Simulation summary

[optB88-vdW] ScSbTe (space group Pnma, #62), (010) surface plane, 6.1-Å-thick slab: E_vac − E_F = 4.6 eV
[r²SCAN] Ba4PBiO (space group I4mm), (100) surface, 7.7 Å film: E_vac − E_F = 2.5 eV
[HSEsol] CuIn4 (space group P4/nbm), (001) surface, 17.3 Å film: E_vac − E_F = 3.9 eV
[r²SCAN] HfTiZnGa (space group I-4m2), (100) surface, 4.1 Å film: E_vac − E_F = 3.9 eV
[WC] La3P2S (space group P-3m1), (11-20) surface, 6.3 Å film: E_vac − E_F = 2.6 eV
[HSE06] Ba₂SrReO₆ (space group C2/m, #12), (010) surface plane, 6.0-Å-thick slab: E_vac − E_F = 2.0 eV
[r2SCAN+rVV10] Cu₆Zn₅Al (space group Cmmm, #65), (010) surface plane, 18.9-Å-thick slab: E_vac − E_F = 4.9 eV
[r²SCAN] Ru2CoCu (space group P-6m2), (11-20) surface, 3.9 Å film: E_vac − E_F = 4.3 eV
[SOGGA] TiMnAl₂ (space group P4/mmm, #123), (110) surface plane, 5.9-Å-thick slab (remark: doubtful): E_vac − E_F = 4.2 eV
[PBEsol] PtPd₈Zn₂ (space group C2/m, #12), (100) surface plane, 20.1-Å-thick slab: E_vac − E_F = 4.8 eV
[PBEsol] BaSrPd₂P₂ (space group P-3m1, #164), (11-20) surface plane, 8.3-Å-thick slab: E_vac − E_F = 3.4 eV
[OFR2] IrGeSe (space group P2₁, #4), (001) surface plane, 14.2-Å-thick slab: E_vac − E_F = 4.7 eV
[HISS] CoPt4Ni4 (space group I4/mmm), (100) surface, 7.9 Å film: E_vac − E_F = 4.4 eV
[mBEEF] PdNi₃ (space group P4/mmm, #123), (110) surface plane, 3.6-Å-thick slab: E_vac − E_F = 4.9 eV
[r²SCAN] FeN4 (space group P-1), (110) surface, 7.1 Å film: E_vac − E_F = 5.3 eV
[vdW-DF] LaYRuCu, (110)-oriented film, approx. thickness 7 Å, Ag instead of the outermost Cu: E_vac − E_F = 2.8 eV